DFT results

crystal, space group, system, method, "d_min(Cu–N), q = -3 [Å]", "off-center distance of the Cu dopant, charge state -3 [Å]"
orthorhombic CN4Si2, "Aea2, No. 41", copper-for-carbon substitution (CuC), DD-RSH-CAM, 1.87, 0.84